Calculations on Mn substituting for Ta in Ta2AlC MAX phase in P63/mmc (1 in 16) with HISS yield a density of electronic states g(E) within roughly 0.4 eV on either side of the Fermi level of 0.231 states/eV per atom, a spin polarisation near the Fermi level of 4.39 %, a total magnetization of the cell of 4.045 μ_B and a maximum local spin moment of 3.958 μ_B. With PBEsol, we obtain for Mg-site Ag (AgMg) in Mg-La-Au-Sn compound Mg$_{2}$La$_{3}$Au$_{3}$Sn in #38 (1 in every 8 substituted) a substitutional energy of 0.40 eV.